DFT results

baddeleyite-type hafnium dioxide, Hf-site Tc, overall spin moment 2 μB when the defect charge is +1, 3 μB when it is 0 by DD-r²SCAN + one-dimensional multiphonon theory with HSE06 coupling (remark: the host also self-traps holes; from an extrapolated curve; depends on where the coupling is taken; such values missed their lab check badly, and real capture can be far faster) → σp (direct multiphonon, 300 K, q = 0) 2.6e-17 cm²
gallium(III) nitride, Ga-site Ir, overall spin moment 2 μB when the defect charge is 0, 3 μB when it is -1 by r²SCAN + one-dimensional multiphonon theory with HSE06 coupling (remark: from an extrapolated curve; other routes probably dominate; such values missed their lab check badly, and real capture can be far faster) → σp (direct multiphonon, 300 K, q = -1) 3.1e-23 cm²